First-principles data

We ran hybrid DFT (HSE06) on substitutional Sc on the W site in freestanding 2H-WS2 monolayer (remark: such sites, shapes and spins missed their lab check) and found that its nearest-neighbour Sc–S distance in charge state -1 is 2.50 Å, its QB(Sc) at q = -1 is 1.71 e, its total spin moment, charge state -2 is 1 μ_B, its nearest-neighbour Sc–S distance in charge state -2 is 2.50 Å and its QB(Sc) at q = -2 is 1.70 e.